Calculated properties

LMBJ gives YLuGe2O7 (space group C2) (remark: doubtful) a hole mass (harmonic mean over directions) of 4.934 m_e. PBEsol gives Rb2SnH5F (space group #107) a hole mass (harmonic mean over directions) of 0.949 m_e.